{"compound": "SiH3CH3 on NbSi2(10-12) with Si termination and an F precoverage of 16.3 per nm²", "system": "A = 1.53 nm²", "method": "optB88-vdW//rev-vdW-DF2", "remark": "the same calculation in rev-vdW-DF2 missed its lab check on clean surfaces; the surface itself rearranges; it may split as it lands; the layer has a lower arrangement that the search missed; may include a further rebuilding of the surface; it binds differently on the clean surface", "change in adsorbate binding energy from the clean surface (positive = weakened, negative = strengthened) [eV]": 0.29}
{"compound": "monoclinic HfO2", "space_group": "P21/c", "system": "Nb on Hf's site next to a vacancy of O, charge 0, spin 1/2, on the O site with 4 Hf at a mean 2.20 Å, about C1 symmetry, nucleus: Hf with 7 O at 2.04 to 2.26 Å, 3.32 Å from the atom with the most spin", "method": "r2SCAN on HSE06 geometries", "remark": "hardly checked against measurements for such a metal; the isotropic part lacks core polarization", "isotropic hyperfine coupling constant of ¹⁷⁷Hf [MHz]": 6.78, "¹⁷⁷Hf anisotropic hyperfine parameter b (A∥ = a + 2b) [MHz]": 0.25}
{"compound": "V_O near the interface of orthorhombic HfO2 with its (100) face on amorphous Al2O3", "system": "0.0 Å into the amorphous Al2O3 from interface 1, total charge +1, reaction: H in the O vacancy → the vacancy + H on a nearby anion", "method": "HISS", "remark": "one path at one site in one model; not checked against measurements", "forward energy barrier [eV]": 3.00}
{"compound": "4H-SiC(000-1) slab whose top-layer C atoms are each capped with a single H", "system": "etch step (*Si)2CH2 + H(g) → (*Si)CH3 + *Si• (H• breaking the C-Si back bond, from the C side; once the site has reacted with 1 H2), in-plane cell area of 0.98 nm²", "method": "r2SCAN+rVV10", "remark": "this method missed its lab check on barriers; a lower path may exist; for an etchant aimed at that atom, though a free one may go elsewhere; on the hexagonally stacked one of this polytype's two terraces; semilocal DFT tends to lower or remove radicals' barriers", "energy barrier from the adsorbed reactants to the transition state [eV]": 0.32, "ΔE‡ measured from the separated reactants [eV]": 0.23, "E_a,rev [eV]": 1.90, "effective barrier (largest energy rise from an earlier to a later state along the pathway) [eV]": 0.32}
{"compound": "oxygen interstitial (O_i) in a-In-Ga-Zn-O with In:Ga:Zn = 3:2:1", "system": "averaged over sites", "method": "HISS + transition-state theory with r2SCAN prefactors", "remark": "a learned potential made the glass; not checked against measurements; it may sooner change its charge at most sites; a lower hop is often missed", "log10 Γ for the lowest-barrier hop of the O–O bond onto a different pair of O, Γ in s⁻¹, q = 0, 100 °C": -10.6, "log10 Γ for the lowest-barrier hop of the O–O bond onto a different pair of O, Γ in s⁻¹, q = 0, 250 °C": -3.8, "log10 Γ for the lowest-barrier hop of the O–O bond onto a different pair of O, Γ in s⁻¹, q = 0, 400 °C": 0.0}
{"compound": "gaseous AlCl2(SMe)", "system": "name: dichloro(methanethiolato)aluminium", "method": "G0W0@ωB97X-D3(BJ)//ωB97X-D3(BJ)", "remark": "not checked against measurements", "ionisation energy of occupied level 2, counted from the highest, degenerate levels grouped [eV]": 11.1, "ionisation energy of occupied level 3, counted from the highest, degenerate levels grouped [eV]": 12.0, "ionisation energy of occupied level 4, counted from the highest, degenerate levels grouped [eV]": 12.3, "ionisation energy of occupied level 5, counted from the highest, degenerate levels grouped [eV]": 12.7, "ionisation energy of occupied level 6, counted from the highest, degenerate levels grouped [eV]": 13.3, "ionisation energy of occupied level 7, counted from the highest, degenerate levels grouped [eV]": 13.8}
{"compound": "non-crystalline In-Ga oxide of metal composition In:Ga = 2:1", "system": "O atom (bonded to 2 In and 1 Ga; 3.21 Å from the defect) at interstitial H (charge -1; as a hydroxyl; nearest metals Ga at 2.3 Å, In at 2.4 Å, In at 2.5 Å, In at 2.7 Å and In at 2.8 Å)", "method": "HSE06 on r2SCAN geometries", "remark": "such values missed their lab check; a learned potential made the glass; it may ionize in a larger cell; metals trap two of the electrons, and in HSE06 such forms are almost never as stable as charge +1", "¹⁷O quadrupolar coupling constant C_Q [MHz]": -3.65}
{"compound": "the aqueous oxidation of the Si-H bond of SiH(SiH3)2-H (a cluster model of silicon) by H2O2", "system": "1 further explicit water, etchant at 1 mol/L, multistep oxidation", "method": "LC-ωPBE-D3(BJ)/SMD//B3LYP-D4", "remark": "this method missed its lab check", "effective activation Gibbs energy at 25 °C (maximum rise above the lowest preceding minimum, reactants included) [kJ/mol]": 174.5, "log10 of the reaction rate per bond in 1/s from the Eyring equation at 25 °C with 1 M etchant": -17.8}
{"compound": "indium monophosphide", "space_group": "F-43m", "system": "ordered alloy with aluminum at a site fraction x = 1/8 on the indium sublattice, neutral In7AlP8 supercell, space group F-43m, uniaxial tension along [111], all other stress components relaxed", "method": "DFT-r2SCAN", "strain perpendicular to both the pulling direction and [1-10] at 1% axial extension [%]": -0.2, "strain perpendicular to both the pulling direction and [1-10] at 2.5% axial extension [%]": -0.5, "strain perpendicular to both the pulling direction and [1-10] at 5% axial extension [%]": -1.0, "strain perpendicular to both the pulling direction and [1-10] at 7.5% axial extension [%]": -1.4, "strain perpendicular to both the pulling direction and [1-10] at 10% axial extension [%]": -1.7, "strain perpendicular to both the pulling direction and [1-10] at 12.5% axial extension [%]": -1.9}
{"compound": "aqueous cleavage of the Si-C bond of SiH-CH2 at a corner of the cage Si4(CH2)6, whose other corners bear H (a cluster model of SiC) by HF", "system": "with 3 extra water molecules treated explicitly, 1 mol L⁻¹ etchant, direct pathway involving no adduct", "method": "ωB97M-V/C-PCM//B3LYP-D4", "remark": "this method missed its lab check", "Gibbs energy change ΔG for forming the prereaction complex from the separated reactants at 25 °C [kJ/mol]": 35.3, "Gibbs energy of the first transition state relative to the separated reactants, 2 H transfers, 25 °C [kJ/mol]": 193.5, "ΔG of the pre-cleavage intermediate measured from the separated reactants at 25 °C [kJ/mol]": 191.2, "Gibbs energy of the second transition state relative to the separated reactants (Si-F forms and Si-C breaks, 25 °C) [kJ/mol]": 204.2, "G_rel of the product complex (25 °C, reference: infinitely separated reactants) [kJ/mol]": -59.8}
{"compound": "gold dialuminide", "space_group": "Fm-3m", "system": "Be diffusion by exchange with a vacancy, Al-site substitutional–vacancy pair, vacancy also on the Al site", "method": "DFT-r2SCAN", "Bader atomic charge of beryllium in the transition-state configuration [e]": 1.20, "local magnetic moment on Be in the transition state [Bohr magnetons]": 0, "saddle-point relaxation volume [Å3]": -7.3, "shortest Be–Au separation in the transition-state geometry [Å]": 2.46, "shortest Be–Al separation in the transition-state geometry [Å]": 2.50}
{"compound": "magnesium monoxide", "system": "V_O–Ti_Mg center, charge 0, spin 1, about C4v symmetry, nucleus: O with 6 Mg at 2.10 to 2.11 Å, 4.59 Å from the atom with the most spin, mean of 4 alike", "method": "DFT-HSE06", "atomic p spin population ρ_p (PAW sphere) [electrons]": -0.002}
{"compound": "wurtzite GaN with Li on 16.7% of the cation sites and Ta on 16.7% of the cation sites", "system": "stress-free, one quasi-random Ga32Li8Ta8N48 cell", "method": "DFT-PBEsol", "remark": "the same calculation in r2SCAN+rVV10 missed its lab check; the gap is narrow, which makes responses unsure", "ε∞ (E ⊥ c)": 7.03, "ε∞ (E ∥ c)": 7.56}
{"compound": "Ta interstitial in a-SiO2", "system": "net charge +2, Fermi energy at midgap, cell average over ground-state sites", "method": "DFT-r2SCAN", "remark": "not checked against measurements; a learned potential made the glass", "solution energy relative to bulk Ta [eV]": 4.50, "formation energy with μ_Ta set to the energy of an isolated Ta atom [eV]": -3.42}
{"compound": "fragmentation of surface-bound CH3OH into CH3 and OH adsorbates on ZrSi2(021) (Si as the terminating layer, unit cell edges c < a < b)", "method": "harmonic transition-state theory on r2SCAN+rVV10//rev-vdW-DF2", "remark": "the same calculation in rev-vdW-DF2 missed its lab check on barriers; a lower path, on which other bonds change too, may exist", "200 °C forward rate constant, log10(k/s⁻¹)": 0.0, "300 °C forward rate constant, log10(k/s⁻¹)": 2.4, "400 °C forward rate constant, log10(k/s⁻¹)": 4.1, "log10 of the reverse reaction rate per site in s⁻¹ at unit coverages and 300 °C": -19.6, "log10 of the fraction of gas-phase collisions with the surface that lead to reaction at 300 °C": -7.1}
{"compound": "tetragonal SrTiO3", "space_group": "I4/mcm", "system": "Mo on Ti's site, charge -1, spin 3/2, about C4h symmetry, nucleus: Ti with 6 O at 1.88 to 1.99 Å, 3.9 Å from the atom with the most spin, mean of 6 alike", "method": "PBEsol on HSE06 geometries", "remark": "not checked against measurements; some of the distortion may be the host's own", "C_Q(⁴⁷Ti) [MHz]": -9.83}
{"compound": "reaction Ru(C2H5)Cp(CO)2* → Ru(C2H5)(CO)2* + (Cp)* on Ru(0001) precovered with 10.1 O per nm²", "system": "A = 1.59 nm²", "method": "harmonic transition-state theory on RPBE//rev-vdW-DF2", "remark": "a lower path may have been missed; DFT didn't follow the whole path; may be too fast, as any rise to the separated fragments isn't counted", "log10 of the reactive sticking probability at 300 °C, assuming no blocking by the layer": -24.0}
{"compound": "reaction Ni(CH2CHCH2)(Cp)* → Ni(CH2CCH2)(Cp)* + H* on Ni-terminated δ-Ni2Si(100) (axes b < a < c) precovered with 4.8 I per nm²", "system": "A = 1.05 nm²", "method": "harmonic transition-state theory on rev-vdW-DF2", "remark": "this method missed its lab check on clean surfaces' barriers; the barrier may be too high, as the path starts above the reactants' lowest state; the layer rearranges into a higher form than its reference, and a lower one may exist; a lower path may have been missed; any barrier to entering the layer is left out; may be too fast, as any rise to the separated fragments isn't counted", "log10 of the reactive sticking probability at 300 °C, assuming no blocking by the layer": -6.3}
{"compound": "amorphous SiO2 on amorphous InGaZnO4 (model 2)", "system": "O atom (bonded to 2 Ga at 1.91 Å and 1 Sn at 2.02 Å; bonded to the added Sn; 4.0 Å into the amorphous InGaZnO4 from the interface) at Sn on Ga's site with added F (charge 0; 5.0 Å into the amorphous InGaZnO4 from the interface) in a stack", "method": "HSE06 ΔSCF", "remark": "atoms' shifts narrowly missed their lab check; one small model of the interface", "ΔE_B(O 1s) relative to the same atom in the defect-free system [eV]": 0.14}
{"compound": "a-InGaZnO (In:Ga:Zn = 10:1:1)", "system": "O atom (neighbours In at 2.01 Å (which has 5 O), In at 2.08 Å (6 O); 3.85 Å from the defect) at an O vacancy (charge +2; the missing O was bonded to 2 In and 1 Ga; nearest metals Ga at 1.3 Å, In at 2.4 Å, In at 2.5 Å, Zn at 2.9 Å and In at 3.3 Å)", "method": "LAK with a full core hole on r2SCAN geometries", "remark": "such values missed their lab check; a learned potential made the glass; includes a lasting rearrangement of the glass", "O K-edge XAS onset shift vs. the same atom in the defect-free structure [eV]": -1.20, "defect-induced shift of the same atom's O K-edge absorption centroid [eV]": -0.23}
{"compound": "bare Ta(110) surface", "system": "surface Ta atom (bonded to 10 Ta, and to O and C of the adsorbate; 0.1 Å above the adsorbate-free surface's top heavy atom; one of 5 alike) beside reacted W(CO)6 (split into C5O5W (on Ta) and CO (on Ta)), at a coverage of 0.81/nm²", "method": "r2SCAN on r2SCAN+rVV10 geometries", "remark": "other products may be lower", "ground-state Bader charge of Ta [e]": 0.31, "Bader charge of Ta with the core hole (hole charge included) [e]": -0.41, "highest minus lowest initial-state Ta 4f7/2 core-level shift (CLS) among like atoms [eV]": 0.40}
{"compound": "wurtzite (B4) ZnO with a bare (10-10) surface", "system": "C atom (in C9H21O3Ti; bonded to H, O and 2 C; C-O 1.44 Å, C-C 1.51 to 1.52 Å; one of 2 alike) of the adsorbed product of the step Ti(OiPr)4 → Ti(OiPr)3* + OiPr*, at a coverage of 0.75/nm²", "method": "r2SCAN ΔSCF on r2SCAN+rVV10 geometries", "remark": "its lab check passed, but had no case like this; the product may have lower forms", "C 1s core ionization energy (relative to the vacuum level of the surface with no adsorbate, calibrated using one experimental peak) [eV]": 291.42}
{"compound": "gallium mononitride", "system": "H_i–F_i center, M_tot = 1 μ_B at q = +1, M_tot = 0 μ_B at q = 0, metastable state at q = 0", "method": "DFT-r2SCAN", "remark": "the same atoms are lower as another defect; one charge would lose its carrier to a band; such values missed their lab check", "ħω_eff, charge state q = +1, along the +1/0 configuration coordinate [meV]": 36, "ΔE_rel at q = 0, initial geometry q = +1 [eV]": 2.04, "HR factor, q = 0, starting at the q = +1 geometry": 41, "ħω_eff, charge state q = 0, along the +1/0 configuration coordinate [meV]": 49, "emission FWHM at 0 K for electron capture in charge state +1 [eV]": 0.36}
{"compound": "S substituting for Cu at the coincidence interface of Al-terminated θ-CuAl2(001) with two sheets of graphene", "system": "one solute atom per 1.08 nm², matched at 3:20 surface cells, rotated by 15°, graphene strained by 3.5% and -0.4%", "method": "r2SCAN+rVV10", "remark": "not checked against measurements; an idealized interface, with no sites tried inside the graphene", "free-surface segregation energy from its most stable form, off the lattice sites beside an empty Cu site, in bulk CuAl2 (negative if bound) (solute on the CuAl2 fracture surface) [eV]": -2.10}
{"compound": "gaseous Hf(NMe2)3(NSi2H6)", "system": "name: tris(dimethylamido)(disilylamido)hafnium", "method": "r2SCAN-D4//ωB97X-D3(BJ)", "remark": "not checked against measurements", "ionisation energy (vertical) [eV]": 7.19, "adiabatic IP (cation undergoes rearrangement) [eV]": 6.83}
{"compound": "amorphous In-Ga-Zn oxide (In:Ga:Zn = 1:1:2)", "system": "O atom (bonded to 2 In and 2 Zn; 3.48 Å from the defect) at an O vacancy (charge 0; the missing O was bonded to 1 In, 1 Ga and 2 Zn; nearest metals Ga at 1.6 Å, In at 1.6 Å, Zn at 2.7 Å, Zn at 2.9 Å and Ga at 3.1 Å)", "method": "HSE06 on r2SCAN geometries", "remark": "such values missed their lab check; a learned potential made the glass; the sign means little, as η is near 1", "¹⁷O quadrupolar coupling constant C_Q [MHz]": 4.17}
{"compound": "rutile titanium(IV) oxide", "system": "Re_Ti, M_tot = 0 μ_B at q = +3, M_tot = 1 μ_B at q = +2", "method": "DFT-HSE06", "remark": "depends on the cell's size", "total mass-weighted distortion ΔQ (+3/+2) [amu^½ Å]": 1.76, "maximum atomic displacement between charge states +3 and +2 [Å]": 0.11}
{"compound": "F on O's site in amorphous In-Ga-Zn oxide (In:Ga:Zn = 1:2:1)", "system": "at an O site originally bonded to Ga at 1.84 Å, Zn at 1.92 Å, In at 2.10 Å", "method": "DFT-r2SCAN", "remark": "a learned potential made the glass; not checked against measurements; one site in one model; one of its charges may have a lower form; in a larger cell the conduction band may take its electrons; includes a lasting rearrangement of the glass", "(1+/1-) charge transition level below the CBM [eV]": -0.78}
{"compound": "a-InGaZnO (In:Ga:Zn = 4:1:1)", "system": "O atom (bonded to 2 In, 1 Ga and 1 Zn; 3.15 Å from the defect) at interstitial H (charge -1; as H on metal; nearest metals Zn at 1.7 Å, In at 1.8 Å, Ga at 2.8 Å, In at 3.3 Å and In at 3.4 Å)", "method": "HSE06 on r2SCAN geometries", "remark": "such values missed their lab check; a learned potential made the glass; usually not the lowest form at this charge", "¹⁷O quadrupolar coupling constant C_Q [MHz]": -1.59}
{"compound": "MoSi2(110) surface step SiH3N(CH3)2(a) → SiH2N(CH3)2(a) + H(a) (tetragonal phase, Mo/Si-terminated)", "method": "r2SCAN+rVV10//rev-vdW-DF2", "remark": "not checked against measurements", "ΔE_rxn (species adsorbed separately) [eV]": 0.03}
{"compound": "non-crystalline Ga-Zn oxide of metal composition Ga:Zn = 2:1", "system": "Ga atom (bonded to 5 O; to 4 O without the defect; 2.91 Å from the defect) at an O vacancy (charge +2; the missing O was bonded to 2 Ga and 1 Zn; nearest metals Zn at 2.2 Å, Ga at 2.9 Å, Ga at 3.4 Å, Ga at 3.4 Å and Zn at 3.4 Å)", "method": "DFT-r2SCAN", "remark": "such values missed their lab check; a learned potential made the glass; includes a lasting rearrangement of the glass", "⁷¹Ga C_Q [MHz]": 23.9, "η_Q": 0.50}
{"compound": "the reaction Ru(dmbd)(CO)3* → Ru(CO)3* + dmbd* on Al-terminated RuAl(100) precovered with 1.2 dmbd per nm²", "system": "1.61 nm² cell, dmbd: 2,3-dimethylbutadiene", "method": "r2SCAN+rVV10//rev-vdW-DF2", "remark": "the same calculation in rev-vdW-DF2 missed its lab check on clean surfaces' barriers; any barrier to entering the layer is left out", "transition-state level on the energy profile, with the gas-phase reactant as zero [eV]": -0.57}